Calculated properties

compound & system & functional & remark & result \\
\hline
β-gallium sesquioxide & complex of a vacant O site and substitutional Li on the Ga site, Ga site: 6-fold O coordination, mean distance 2.00 Å, O site: 3-fold Ga coordination, mean distance 1.87 Å, net moment 1 μB (q = -1) and 0 μB (q = -2), metastable geometry for q = -1 & HSE06 & one charge is never the lowest (negative U); the host also self-traps holes; such energies were too low in their lab check & vertical emission energy if radiative (hole capture at charge -2) 1.32 eV; vertical photoionization energy (hole release from charge -1) 4.00 eV \\
F-terminated Si(111) (one F per surface Si atom) & etch step Cl2(g) → Cl (on a further Si) + Cl (on a further Si), with the surface's Si-Si and Si-Si parted, and Si-F formed (the first reaction of Cl2 near the Si-Si back bond of (*Si)SiF3; once the site has reacted with 2 F2), 1.15 nm² supercell & RPBE//r2SCAN+rVV10 & r2SCAN+rVV10 missed its lab check on barriers; a ligand bridges two atoms, which the equation doesn't show; an adsorbed atom starts beneath the surface; another bond may react more easily & reverse barrier 1.28 eV \\
hydroxylated α-cristobalite SiO2(101) (single silanols, 4.9 OH/nm²) & band of the O-H stretch of hydrogen-bonded OH bonded to Si (one mode per cell) at the reacting site after the step O-HfBr3* + NH3 → O-HfBr2(NH2)* + HBr (earlier: HfBr4 binds at O-H and loses Br as HBr), 1.6 nm² supercell & r2SCAN+rVV10 & not checked against measurements; the product may have lower forms & infrared intensity (per cell, field normal to the surface) 310 km/mol \\
second intermediate species formed as H3PO4 splits the silicon–oxygen bond of Si(OH)3-OSi(OH)2F (a cluster mimicking SiO2) in aqueous solution & 3 further explicit waters, etchant at 1 mol/L, associative path; at this point: adduct & ωB97M-V/SMD//B3LYP-D4 & - & Si-O Wiberg bond order (bond to the leaving group) 0.64; intrinsic atomic orbital charge on the central Si 1.89 e; intrinsic atomic orbital charge on the leaving O -1.02 e \\